{"formula": "trigonal CN2Ti3", "sg": "No. 164", "xc": "LDA", "average DOS within approximately ±0.4 eV of the Fermi level [states/eV per atom]": 0.378}
{"formula": "δ-AuSn", "case": "(11-20) surface plane, 8.6 Å thin film", "xc": "LDA", "average DOS within approximately ±0.4 eV of the Fermi level [states/eV per atom]": 0.449}
{"formula": "AuCuSn2", "sg": "P312", "case": "Ag substituting for Cu (site 1 of 3), 11.1% Ag", "xc": "LDA", "average DOS within approximately ±0.4 eV of the Fermi level [states/eV per atom]": 0.358}
{"formula": "rhombohedral ordered Zr0.4Ti0.6N", "sg": "No. 166", "case": "neutral Zr-on-Ti antisite (Zr_Ti) (site 1 of 2), calculated in a cell of 40 atoms", "xc": "r2SCAN+D3(BJ)", "average DOS within approximately ±0.4 eV of the Fermi level [states/eV per atom]": 0.366}
{"formula": "S5Sn2TaTe", "case": "2D sheet", "xc": "r2SCAN", "average DOS within approximately ±0.4 eV of the Fermi level [states/eV per atom]": 0.213}
{"formula": "Li2AuCd", "sg": "Fm-3m", "case": "neutral Cd-on-Au antisite, 32-atom cell", "xc": "r2SCAN", "average DOS within approximately ±0.4 eV of the Fermi level [states/eV per atom]": 0.280}
{"formula": "Ni2GeSi", "sg": "P21/m", "xc": "r2SCAN", "average DOS within approximately ±0.4 eV of the Fermi level [states/eV per atom]": 0.303}
{"formula": "tetragonal BC2Sc2", "sg": "No. 139", "xc": "r2SCAN", "average DOS within approximately ±0.4 eV of the Fermi level [states/eV per atom]": 0.343}
{"formula": "C15 W2Zr", "xc": "PBEsol", "average DOS within approximately ±0.4 eV of the Fermi level [states/eV per atom]": 0.484}
{"formula": "hexagonal ordered Ta0.25Nb0.75C", "sg": "No. 187", "case": "neutral missing Nb atom (v_Nb) (site 1 of 2), calculated in a cell of 32 atoms", "xc": "RPBE", "remark": "doubtful: the average over energy may be far from the value at the Fermi level itself, and can even change the other way", "average DOS within approximately ±0.4 eV of the Fermi level [states/eV per atom]": 0.350}
{"formula": "MgNiH2", "sg": "P4/mmm", "case": "Cd substituting for Mg, under +1% of biaxial strain in the (001) plane (on the ordered crystal's own axes), 1 in 8", "xc": "PBE", "average DOS within approximately ±0.4 eV of the Fermi level [states/eV per atom]": 0.172}
{"formula": "C15 Ir2Y", "case": "Hf-on-Y substitution (Hf_Y), 1 in every 8 substituted", "xc": "r2SCAN", "average DOS within approximately ±0.4 eV of the Fermi level [states/eV per atom]": 0.712}
{"formula": "Ti3Nb2C2N3", "sg": "Imm2", "xc": "PBE", "average DOS within approximately ±0.4 eV of the Fermi level [states/eV per atom]": 0.405}
{"formula": "orthorhombic Ba3Cs4Na5", "sg": "No. 38", "xc": "MS2", "average DOS within approximately ±0.4 eV of the Fermi level [states/eV per atom]": 1.037}
{"formula": "A15 GaNb3", "case": "neutral missing Nb atom (v_Nb), calculated in a cell of 32 atoms", "xc": "r2SCAN+SOC", "average DOS within approximately ±0.4 eV of the Fermi level [states/eV per atom]": 1.046}
{"formula": "trigonal Al2Mg", "sg": "No. 164", "xc": "PBE", "remark": "doubtful", "average DOS within approximately ±0.4 eV of the Fermi level [states/eV per atom]": 0.371}
{"formula": "orthorhombic In3MgPt4Zn4", "sg": "No. 25", "xc": "PBE", "average DOS within approximately ±0.4 eV of the Fermi level [states/eV per atom]": 0.286}
{"formula": "tetragonal CuW", "sg": "No. 129", "xc": "vdW-DF-cx", "average DOS within approximately ±0.4 eV of the Fermi level [states/eV per atom]": 0.621}
{"formula": "monoclinic Ga3In3SeTe5", "sg": "No. 6", "xc": "LDA", "average DOS within approximately ±0.4 eV of the Fermi level [states/eV per atom]": 0.426}
{"formula": "monoclinic Mo3S6Se2Ta", "sg": "No. 6", "case": "Cl-on-S substitution (Cl_S) (site 2 of 6), 1 in every 12 substituted", "xc": "PBE+D3(BJ)", "remark": "doubtful", "average DOS within approximately ±0.4 eV of the Fermi level [states/eV per atom]": 0.154}
{"formula": "orthorhombic MoReS2Te2", "sg": "No. 44", "xc": "PBEsol", "average DOS within approximately ±0.4 eV of the Fermi level [states/eV per atom]": 0.424}
{"formula": "NbRu3", "sg": "P4/mmm", "case": "Ni substituting for Ru (site 2 of 2), under -1.6% of biaxial strain in the (001) plane, 1 in 24", "xc": "r2SCAN", "average DOS within approximately ±0.4 eV of the Fermi level [states/eV per atom]": 0.998}
{"formula": "NaCu2", "sg": "Fd-3m", "xc": "PBEsol", "average DOS within approximately ±0.4 eV of the Fermi level [states/eV per atom]": 0.276}
{"formula": "trigonal ordered Sn0.125Si0.875", "sg": "No. 156", "xc": "PBEsol", "average DOS within approximately ±0.4 eV of the Fermi level [states/eV per atom]": 0.094}